{"compound": "rhombohedral InFeB2O6", "space_group": "R-3, no. 148", "system": "In-site Zn, substitution level 1/4", "method": "HSE06", "remark": "not the ground state; doubtful: the run may have ended in a false, metastable or unconverged electronic or spin state", "computed maximum bandgap in the neighbourhood of the Fermi energy [eV]": 2.936, "computed occupied-unoccupied gap [eV]": 0.000}
{"compound": "tetragonal YRu2Zn2C", "space_group": "P4/mmm, no. 123", "system": "neutral missing Y atom, vs. pure elements, 24 atoms/cell", "method": "HSE06", "remark": "doubtful: it includes the strain energy of another functional's geometry", "formation energy [eV]": 4.27}